formula, symmetry, case, method, remark, result
cristobalite-like germanium diselenide, "I-42d, No. 122", N substituting for Se (N_Se), DD-RSH-CAM, a charge may not be stable; a lower state may be missing; a further charge may be stable; this method missed its lab check, highest stable charge q 2 e
"F on the Se sublattice in 2D Janus MoSSe (2H, free-standing monolayer)", -, -, dielectric-dependent range-separated hybrid r²SCAN, -, highest accessible stable charge state q 1 e; minimum stable defect charge q_min -1 e
hexagonal lanthana, -, Ag substituting for La (Ag_La), DD-RSH-CAM, a further charge may be stable, highest stable charge q 2 e; lowest stable charge state q -4 e
tetragonal zirconium dioxide, -, Ce substituting for Zr (Ce_Zr), r²SCAN with HSE06 band edges, the carriers may be the host's own; a charge may not be stable; not checked against measurements, highest stable charge q 2 e
ordered In0.125Al0.875N, "Cm, No. 8", "B substituting for N (B_N), ordered alloy, Wyckoff position 2a, coordinated by 4 Al at an average distance of 1.94 Å", r²SCAN with HSE06 band edges, a further charge may be stable, highest stable charge q 4 e; lowest stable charge state q -2 e
cubic boron arsenide, -, O substituting for As (O_As), r²SCAN with HSE06 band edges, this method missed its lab check, highest stable charge q 1 e; lowest stable charge state q -1 e
GaAl7N8, Cm, "Hf on Ga's site, an ordered alloy", HSE06, a further charge may be stable; this method missed its lab check, highest stable charge q 1 e; lowest stable charge state q 0.00 e
alpha-stannous oxide, -, Rh substituting for Sn (Rh_Sn), DD-RSH-CAM, this method missed its lab check, highest stable charge q 0.00 e; lowest stable charge state q -1 e
Al3N4Y, "Cm, No. 8", "Co substituting for Al (Co_Al), ordered alloy, Wyckoff position 2a, coordinated by 4 N at an average distance of 1.96 Å", r²SCAN with HSE06 band edges, this method missed its lab check, highest stable charge q 2 e
cubic indium(III) oxide, -, Si substituting for O (Si_O), r²SCAN with HSE06 band edges, a further charge may be stable, highest stable charge q 6 e; lowest stable charge state q 3 e
zinc-blende aluminum arsenide, -, Na interstitial (Na_i), HSE06, a lower state may be missing; this method missed its lab check, highest stable charge q 1 e; lowest stable charge state q 0.00 e
2H-WS2, P63/mmc, B on W's site, HSE06, not checked against measurements, highest stable charge q 0.00 e; lowest stable charge state q -2 e
aluminum antimonide, "F-43m, No. 216", As substituting for Al (As_Al), r²SCAN+rVV10 with HSE06 band edges, a charge may not be stable, highest stable charge q 2 e
wurtzite cadmium selenide, -, Li substituting for Cd (Li_Cd), r²SCAN+rVV10 with HSE06 band edges, this method missed its lab check, highest stable charge q 0.00 e; lowest stable charge state q -1 e
zinc telluride, "F-43m, No. 216", Cu substituting for Zn (Cu_Zn), HSE06, a further charge may be stable; this method missed its lab check, highest stable charge q 0.00 e; lowest stable charge state q -1 e
zinc-blende GaAs, F-43m, interstitial Fe, DD-RSH-CAM, a lower state may be missing; a further charge may be stable; this method missed its lab check, highest stable charge q 2 e; lowest stable charge state q 0.00 e